First-principles data

InGa₇Se₇S [P3m1, trigonal], +3% biaxial strain in the (0001) plane, other dimensions held | rev-vdW-DF2 | energy relative to the unstrained cell 13.68 meV/atom | mean in-plane stress, positive in tension 2.850 GPa
Re₃Ru [Imm2, orthorhombic], -2.4% uniaxial strain along [001] | PET-OMat-S (machine-learned potential) | energy relative to the unstrained cell 11.83 meV/atom | uniaxial stress, positive in tension -10.53 GPa
Nb2MoRu4Ag [P4/mmm], -3% biaxial strain in the (001) plane | rMS-RPBEl (remark: doubtful) | energy relative to the unstrained cell 5.794 meV/atom
Cd₂Hg₃S₅ [R3m, rhombohedral], +1.2% uniaxial strain along [1-100] | Stillinger-Weber (force field) | energy relative to the unstrained cell 0.925 meV/atom | uniaxial stress, positive in tension 0.992 GPa
indium nitride [P4₂/mnm, tetragonal], -1.5% biaxial strain in the (001) plane | PET-OMat-S (machine-learned potential) | energy relative to the unstrained cell 3.975 meV/atom | mean in-plane stress, positive in tension -2.446 GPa
palladium diselenide [P2₁/c, monoclinic], -3% biaxial strain in the (010) plane, other dimensions held | optPBE-vdW | energy relative to the unstrained cell 14.26 meV/atom | mean in-plane stress, positive in tension -3.409 GPa
Ga2Te5 [I4/m], +3.38% shear strain between [001] and [100] | r2SCAN meta-GGA | energy relative to the unstrained cell 1.889 meV/atom | shear stress 0.542 GPa
RhNiAgIn₃ [Amm2, orthorhombic], +1% biaxial strain in the (001) plane | BEEF-vdW (remark: doubtful) | energy relative to the unstrained cell 1.573 meV/atom
ZrTeS₂ [Pm, monoclinic], +3% biaxial strain in the (001) plane | r²SCAN+D3(BJ) | energy relative to the unstrained cell 12.10 meV/atom | mean in-plane stress, positive in tension 2.491 GPa
TiTaNiCu₂ [P4/nmm, tetragonal], -1.2% biaxial strain in the (110) plane | PET-OMat-S (machine-learned potential) | energy relative to the unstrained cell 4.065 meV/atom | mean in-plane stress, positive in tension -3.959 GPa
A15 V₃Pd, +2.4% shear strain between [110] and [001] | MACE-MPA-0 (machine-learned potential) | energy relative to the unstrained cell 1.427 meV/atom | shear stress 1.382 GPa
Te₂SeSO₈ [Cm, monoclinic], -2.4% uniaxial strain along [100], other dimensions held | DFT (PBEsol) | energy relative to the unstrained cell 2.693 meV/atom | uniaxial stress, positive in tension -2.071 GPa